DFT results

HISS run on orthorhombic Mo5Ti3 (Imm2, orthorhombic) finished: volume per atom = 15.6 Å3/atom
DFT (r2SCAN) run on TaNbSn4 (I422), +3% biaxial strain in the (110) plane finished: volume per atom = 23.3 Å3/atom
hybrid DFT (HSE06) run on monoclinic Cd2Cs2Cu2SSe3 (Cm, monoclinic) finished: volume per atom = 30.2 Å3/atom
MACE-MPA-0 (machine-learned potential) run on Cs2PtCl4IBr (I4mm) finished: volume per atom = 37.1 Å3/atom
N12 run on tetragonal MoNb5W4 (P4/mmm, tetragonal) finished: volume per atom = 16.6 Å3/atom
WC run on rhombohedral BiNaSTe (R3m, rhombohedral) finished: volume per atom = 27.8 Å3/atom
DFT (r2SCAN) run on monoclinic C3NbTi2W (Cm, monoclinic) finished: volume per atom = 11.7 Å3/atom
DFT (PBEsol) run on tetragonal calcium thioaluminate (I422, tetragonal) finished: volume per atom = 21.2 Å3/atom
hybrid DFT (HSE06) run on hexagonal CdSSeZn (P63mc, hexagonal) finished: volume per atom = 24.3 Å3/atom
SevenNet-l3i5 (machine-learned potential) run on tetragonal Hf5Mo2 (I4/mmm, tetragonal) finished: volume per atom = 20.8 Å3/atom
rev-vdW-DF2 run on monoclinic MoPt3Se8 (C2/m, monoclinic) finished: volume per atom = 21.0 Å3/atom
PET-MAD-S 1.6 (machine-learned potential) run on monoclinic Al5NbTi6 (P2/m, monoclinic), P = 16 GPa finished: volume per atom = 14.6 Å3/atom